| crystal | space group | system | functional | result |
|---|---|---|---|---|
| magnesium cadmium zinc sulfide MgCdZnS3 | Cm | Ga atom occupying a Cd lattice site (Ga_{Cd}), 25% Ga doping | DFT (r2SCAN) | lattice parameter a 13.23 Å; unit-cell parameter b 3.968 Å; c-axis lattice parameter 5.651 Å; ⟨d_NN⟩ (dopant site, 4-fold coordination) 2.481 Å; atomic volume change ΔΩ/Ω_0 -0.151 % |
| RhPt2Zn3 | P4/mmm | - | DFT (r2SCAN) | lattice parameter a 3.030 Å; c-axis lattice parameter 9.008 Å; volumetric mass density 13.84 g/cm3; average nearest-neighbor distance 2.600 Å; shortest nearest-neighbor distance 2.574 Å |
| magnesium mercury zinc telluride MgHg2Zn3Te6 | P3m1 | - | DFT (r2SCAN) | lattice parameter a 4.459 Å; c-axis lattice parameter 22.10 Å |
| zirconium platinum silicide ZrPtSi2 | Cmcm | As atom occupying a Si lattice site (As_{Si}) (3-fold site), 1/36 substitution | DFT (r2SCAN) | lattice parameter a 3.763 Å; unit-cell parameter b 17.83 Å; c-axis lattice parameter 3.929 Å; ⟨d_NN⟩ (dopant site, 3-fold coordination) 2.433 Å; atomic volume change ΔΩ/Ω_0 0.285 % |